First-principles data

BaSnV2O8 [P-3m1] / WC / computed band gap 3.07 eV